HSE06 gives a La substitutional on Y in hexagonal Sc₂Y₃Sb₃ in P6₃/mcm, no. 193 (doped with 8.33% lanthanum) a density of electronic states g(E) within roughly 0.4 eV on either side of the Fermi level of 0.613 states/eV per atom.
HSEsol gives a neutral missing In atom in orthorhombic AlInLa in Pnma, no. 62 (24-site supercell) a density of electronic states g(E) within roughly 0.4 eV on either side of the Fermi level of 0.562 states/eV per atom.
LDA gives an As substitutional on Se (next to 3 Cu and 1 Si) in orthorhombic Cu₂SiSe₃ in Imm2, no. 44 (site fraction 1/15) a density of electronic states g(E) within roughly 0.4 eV on either side of the Fermi level of 0.208 states/eV per atom.
rVV10 gives an As substitutional on S (site 1 of 6) in trigonal MoWNbS₆ in P3m1, no. 156 (site fraction 1/24) a density of electronic states g(E) within roughly 0.4 eV on either side of the Fermi level of 0.293 states/eV per atom.
LDA gives a Ga substitutional on C (site 1 of 3) in triclinic Cu₂C₃S₃ in P1̄, no. 2 (site fraction 1/12) a density of electronic states g(E) within roughly 0.4 eV on either side of the Fermi level of 0.245 states/eV per atom.
PBEsol gives a neutral missing Sb atom (4-fold site) in tetragonal InPd₄Ca₂Sb₃ in P4̄m2, no. 115 (30-site supercell) a density of electronic states g(E) within roughly 0.4 eV on either side of the Fermi level of 0.519 states/eV per atom.
PBEsol predicts that NiAs-type PdTe has a density of electronic states g(E) within roughly 0.4 eV on either side of the Fermi level of 0.509 states/eV per atom.
HSEsol gives a neutral Bi vacancy in Mg2BiO4 in I41/amd (28-atom cell) (remark: doubtful: the run may have ended in a false, metastable or unconverged electronic or spin state) a density of electronic states g(E) within roughly 0.4 eV on either side of the Fermi level of 0.263 states/eV per atom.